Simulation summary

r2SCAN+rVV10 run on a-InGaZnO4 with 6.9 surface OH sites per nm², band of the Si-O stretch of O bonded to Ga and Si (one mode per cell) at the reacting site after the step O-H* + Si(OEt)4 → O-Si(OEt)3* + EtOH, 1.2 nm² per periodic cell (remark: such values missed their lab check in r2SCAN+rVV10; one small patch, and a learned potential made the glass; the product may have lower forms) finished: harmonic wavenumber = 1037 cm-1, harmonic wavenumber with D in place of H = 1021 cm-1
PBE0-D3(BJ) on r2SCAN+rVV10 geometries run on amorphous BN with sp² bonding, reaction B-N + HCl → B-Cl + H-N of one molecule with one B-N bond, attack on the B of an BN3 unit at one 1.44 Å bond chosen for a low saddle point, leaving N shared by 3 B at 106° and 112° to that bond (remark: not checked against measurements; the glass is a bond-switching model) finished: energy of the molecule beside the bond before it reacts (relative to the free gas and the empty glass) = -0.50 eV
DD-r2SCAN run on monoclinic hafnium oxide (P2_1/c), Hf-site Y complexed with Hf-site Nb, most favourable atomic arrangement for each defect charge (remark: the supercell may bias an open shell's anisotropy; not checked against measurements) finished: lowest principal value of the elastic dipole (positive if it expands the crystal) (charge +1, Fermi level at the valence band top) = 2.4 eV, middle principal value of the elastic dipole (positive if it expands the crystal) (charge +1, Fermi level at the valence band top) = 4.9 eV, highest principal value of the elastic dipole (positive if it expands the crystal) (charge +1, Fermi level at the valence band top) = 6.9 eV
r2SCAN+rVV10 run on GaF3(01-12) (6-fold coordinated site), reaction Ga(HCOO)* + 2 F* → Ga vacancy + GaF2(HCOO)(g) at a top Ga atom (originally bonded to 6 F), 2.01 nm² slab cell (remark: not checked against measurements; a state may be metastable) finished: desorption energy of the etch product = 5.34 eV
DD-r2SCAN run on 4H-silicon carbide, missing C atom complexed with a Si-on-C antisite, hexagonal and quasi-cubic C sites, net spin 1 μB at charge +1 and 0 μB at charge 0, metastable configuration at charge +1 (remark: such values missed their lab check) finished: emission width at 0 K (electron capture at charge +1) = 0.38 eV, emission width at 0 K (hole capture at charge 0) = 0.38 eV
HSE06 run on zinc blende SiGe, missing Si atom complexed with Si-site Ga, an ordered alloy, charge 0, spin 1/2, about C1 symmetry, nucleus: Si with 4 Ge at 2.39 to 2.43 Å, 5.95 Å from the atom with the most spin (remark: the isotropic part lacks core polarization) finished: isotropic ²⁹Si hyperfine coupling a = -25.2 MHz, axial ²⁹Si hyperfine coupling b (A∥ = a + 2b) = -5.10 MHz
TASK on r2SCAN+rVV10 geometries run on Al(111)/w-Al0.86Sc0.14N(0001)/Al(111) capacitor in short circuit, tFE = 8 cation layers, ordered alloy (minority-cation zigzag chains), Al (fcc) strained to the FE, abrupt interfaces, single domain (remark: not checked against measurements; an electrode reconstructed) finished: out-of-plane electric field in the film (negative if it opposes the polarization) = 1.7 MV/cm
RPBE run on Cu diffusion along the Σ7 (21-30)[0001] symmetric tilt grain boundary in hcp Ru (remark: the same calculation in r2SCAN missed its lab check) finished: segregation energy from its most stable site in bulk Ru (negative if bound) = -0.62 eV
ωB97X-D3(BJ) run on gas-phase ligand exchange InCp + Al(CH3)3 → In(CH3) + Al(CH3)2Cp finished: reaction entropy at 298 K and 1 bar = 1.6 J/(mol K)
PBEsol + Kubo-Greenwood run on Rh (rhodium) (Fm-3m), Br randomly substituted for Rh, N_defects/N_sites = 2.9/100, static ions, directional average finished: residual resistivity = 12.0 μΩ cm, residual resistivity per defect concentration = 4.2 μΩ cm per % of sites
binary-encounter-Bethe (BEB) theory on G0W0 levels//ωB97X-D3(BJ) run on gaseous Ir(hfac)(C2H4), name: (ethylene)(hexafluoroacetylacetonato)iridium (remark: not checked against measurements) finished: total electron-impact ionization cross section at 50 eV = 27.6 Å², total electron-impact ionization cross section at 70 eV = 30.6 Å², total electron-impact ionization cross section at 100 eV = 31.2 Å², total electron-impact ionization cross section at 200 eV = 26.6 Å², total electron-impact ionization cross section at 500 eV = 16.7 Å², total electron-impact ionization cross section at 1000 eV = 10.4 Å²
PBEsol ΔSCF on HSE06 geometries run on amorphous HfO2 on amorphous SiO2, O atom (bonded to 1 Si at 1.62 Å and 2 Hf at 2.06 to 2.34 Å; 4.0 Å from the defect's centre; 0.9 Å into the amorphous HfO2 from the interface) at an O vacancy with added H (charge +1; 1.2 Å into the amorphous HfO2 from the interface) in a stack (remark: atoms' shifts narrowly missed their lab check; one small model of the interface) finished: core-level O 1s binding-energy shift (relative to the same atom without the defect) = 0.34 eV, initial-state part of the O 1s shift (relative to the same atom without the defect) = 0.40 eV, final-state (screening) part of the O 1s shift (relative to the same atom without the defect) = -0.06 eV
r2SCAN on PBEsol geometries run on Cu (Fm-3m), randomly placed Ar atoms on Cu sites, 5.8 per 100 lattice sites (remark: the lattice partly rebuilt itself on relaxing; a cell changed shape, which a film might not allow) finished: density of states at the Fermi level = 0.28 states/(eV atom)
HSE06 on r2SCAN geometries run on amorphous Ga-Zn oxide (Ga:Zn = 2:1), O atom (bonded to 2 Ga and 1 Zn; 3.98 Å from the defect) at interstitial H (charge -1; as a hydroxyl; nearest metals Ga at 2.4 Å, Zn at 2.5 Å, Zn at 3.1 Å, Ga at 3.1 Å and Zn at 3.2 Å) (remark: such values missed their lab check; a learned potential made the glass; it may ionize in a larger cell; metals trap two of the electrons) finished: quadrupole coupling C_Q of ¹⁷O = 5.26 MHz
r2SCAN+rVV10 run on silicon (001) (clean, 2x1 reconstruction), band of the symmetric Ge-H stretch of GeH3 bonded to Si (one mode per cell) at the reacting site after the step GeH4(g) → GeH3* + H* (at the two atoms of one dimer (bare Si and bare Si)), 2.4 nm² per periodic cell (remark: not checked against measurements; the product may have lower forms) finished: infrared intensity (per cell, field normal to the surface) = 20 km/mol
r2SCAN on r2SCAN+rVV10 geometries run on free-standing rock-salt (Fm-3m) MgO(100) slab with 7 cation layers, 3×3 lateral cell (79 Å²), no adsorbates, 1 substitutional Zn at Mg sites, dopants in cation layer 1 from the surface (remark: the same calculation in r2SCAN+rVV10 missed its lab check) finished: segregation energy from the film's middle (negative if favorable) = -0.185 eV per Zn